Computed values

Calculations on ordered HfS1.2Te0.8 [P3m1, #156] (+2.25% biaxial strain in the (0001) plane) with r2SCAN+D3(BJ) yield a relative change in the (0001) interplanar spacing of -1.230 %. Calculations on SnZnSSe [P3m1] (+1% biaxial strain in the (0001) plane) with r2SCAN+rVV10 yield a relative change in the (0001) interplanar spacing of -0.684 %.